First-principles data

With r²SCAN, we obtain for GaMgSrGe2 in #119 (remark: without LO-TO splitting) a highest Γ-point phonon frequency of 259 cm^-1.

Calculations on Rh7Ir in #225 with PBEsol yield a wavenumber of the lowest-lying optical phonon at the Brillouin zone centre (negative if imaginary) of 124.2 cm^-1.

With AM05, we obtain for orthorhombic Cu2GeSe3 (under biaxial strain of +1% in the (001) plane) an electronic density of states near the Fermi level (within about 0.2 eV) of 0.157 states/eV per atom.

With HSE06, we obtain for AuAs in #63 a computed band gap of 0.00 eV.

Calculations on Zr2N in Pnnm with vdW-DF yield a mean atomic volume of 16.7 Å³/atom.

Calculations on Hf3O in R-3c with r²SCAN yield a mass density of 13.36 g/cm³, an average distance from each atom to its closest neighbor of 2.242 Å, a unit-cell parameter a of 5.573 Å and an average distance from the Hf site to its 2 nearest neighbors of 2.242 Å.

With B1WC, we obtain for CdCN2 in R-3m a computed band gap of 3.52 eV.

With r2SCAN+D4, we obtain for In3AsS3 in Cm (+3% uniaxial strain along [001]) an E_strain of 3.786 meV per atom and a uniaxial stress (+ tensile, − compressive) of 1.469 GPa.

With MS1, we obtain for GaCd2AgTe4 in #121 a mean atomic volume of 32.6 Å³/atom.

With Hartree-Fock, we obtain for SnTi2Ca2O8 in #12 a mean atomic volume of 13.0 Å³/atom.

With HSE06, we obtain for BiSbV2O8 in P2 an E_form of -1.95 eV per atom.

Calculations on TlRhTiMg in #216 with HSE06 yield a computed band gap of 0.73 eV.

With HSE06, we obtain for anatase-type ZrO2 in I41/amd (at 4 GPa) a volume change of -2.017 %.

With PBE0, we obtain for InYMgSiO6 in #146 a G_Hill of 90.35 GPa, an E_VRH of 225.2 GPa, a Γ-point frequency of the computational cell's topmost phonon branch of 762.4 cm^-1, a mixing energy relative to MgY2SiO6 and MgIn2SiO6 in the R-3 structure of 13.33 meV per atom, a Voigt-Reuss-Hill Poisson ratio ν_VRH of 0.246 and a speed of sound (longitudinal, polycrystalline) of 6.861 km/s.

With PET-MAD-S 1.6 (machine-learned potential), we obtain for CdHg3Zn2S6 in P3m1 (remark: without LO-TO splitting) a highest Γ-point phonon frequency of 328 cm^-1.

With M08-HX, we obtain for Zn2Cd2Se3Te in #6 a computed band gap of 4.17 eV.

With HSE06, we obtain for Sn3Ba2O8 in #12 a computed band gap of 3.91 eV.

Calculations on Fr2AgSbBr2Cl4 in I4/mmm with PET-MAD-S 1.6 (machine-learned potential) yield a single-crystal elastic constant C44 of 7.69 GPa, a Voigt-Reuss-Hill Poisson ratio ν_VRH of 0.327, a speed of sound (longitudinal, polycrystalline) of 2.961 km/s, a polycrystalline transverse sound velocity of 1.503 km/s and a θD from the mean sound velocity of 157.7 K.

Calculations on ZnMgO2 in #12 with r²SCAN yield a lattice thermal conductivity at 300 K, averaged over x, y and z of 9.862 W/mK and an average κL at 300 K (isotopically pure) of 10.03 W/mK.

Calculations on AgAlSiS4 in I-4 (+1% biaxial strain in the (001) plane, other dimensions held) with PBEsol yield a static dielectric constant κ of 8.1.

Calculations on Ti3MoAl4 in C2/m with r2SCAN+SOC yield an E_form of -0.41 eV per atom.

With r2SCAN+rVV10, we obtain for thortveitite (Sc2Si2O7) in C2/m a computed Eg (direct) of 5.145 eV.

Calculations on CuPd2Y3 in #123 with r2SCAN+SOC yield a computed band gap of 0.00 eV.

Calculations on BeZn4Se3Te2 in Imm2 (-1% uniaxial strain along [010]) with r²SCAN yield a static dielectric constant κ of 9.7.